Calculated properties

compound & symmetry & case & functional & result \\
\hline
Ru & P6$_3$/mmc, #194 & interstitial boron, most stable position, B coordination: 6 Ru & r²SCAN & vibrational energy ħω of B in the fixed host (lowest of three modes) 83 meV; vibrational energy ħω of B in the fixed host (middle of three modes) 89 meV; vibrational energy ħω of B in the fixed host (highest of three modes) 89 meV \\
Al & Fm$\bar{3}$m, #225 & B$_\text{i}$ migration, highest-energy TS for 3D migration, B neighbors: 6 Al & r²SCAN & vibrational energy ħω of B in the fixed host (lower of two modes across the path) 43 meV; vibrational energy ħω of B in the fixed host (higher of two modes across the path) 105 meV \\
TiSi & Pnma, #62 & B$_\text{i}$ migration, rate-limiting transition state for 3D diffusion, B with 3 Si and 2 Ti neighbors & r²SCAN & vibrational energy ħω of B in the fixed host (lower of two modes across the path) 87 meV; vibrational energy ħω of B in the fixed host (higher of two modes across the path) 101 meV \\
TaC & Fm$\bar{3}$m, #225 & V_Ta–B complex, B in 3-fold C coordination & r²SCAN & vibrational energy ħω of B in the fixed host (lowest of three modes) 65 meV; vibrational energy ħω of B in the fixed host (middle of three modes) 82 meV; vibrational energy ħω of B in the fixed host (highest of three modes) 82 meV \\
Co & Fm$\bar{3}$m, #225 & B$_\text{i}$ migration, FM state, at the energy maximum along the 3D migration path, B 6-fold coordinated to Co & RPBE & vibrational energy ħω of B in the fixed host (lower of two modes across the path) 54 meV; vibrational energy ħω of B in the fixed host (higher of two modes across the path) 113 meV \\
RhSi & Pnma, #62 & V_Si–B complex, B coordinated by 6 Rh and 2 Si & r²SCAN & vibrational energy ħω of B in the fixed host (lowest of three modes) 28 meV; vibrational energy ħω of B in the fixed host (middle of three modes) 37 meV; vibrational energy ħω of B in the fixed host (highest of three modes) 45 meV \\
Ti & P6$_3$/mmc, #194 & B$_\text{i}$ migration, highest-energy TS for 3D migration, B neighbors: 6 Ti & r²SCAN & vibrational energy ħω of B in the fixed host (lower of two modes across the path) 52 meV; vibrational energy ħω of B in the fixed host (higher of two modes across the path) 85 meV \\
TiC & Fm$\bar{3}$m, #225 & V_C–B complex, B in 6-fold Ti coordination & r²SCAN & vibrational energy ħω of B in the fixed host (lowest of three modes) 76 meV; vibrational energy ħω of B in the fixed host (middle of three modes) 76 meV; vibrational energy ħω of B in the fixed host (highest of three modes) 76 meV \\
Ti$_2$AlC & P6$_3$/mmc, #194 & V_Al–B complex, B coordinated by 4 Al and 4 Ti & r²SCAN & vibrational energy ħω of B in the fixed host (lowest of three modes) 25 meV; vibrational energy ħω of B in the fixed host (middle of three modes) 25 meV; vibrational energy ħω of B in the fixed host (highest of three modes) 30 meV \\
TiSi$_2$ & Fddd, #70 & interstitial boron, lowest-energy site, B coordinated by 4 Si and 2 Ti & r²SCAN & vibrational energy ħω of B in the fixed host (lowest of three modes) 61 meV; vibrational energy ħω of B in the fixed host (middle of three modes) 67 meV; vibrational energy ħω of B in the fixed host (highest of three modes) 81 meV \\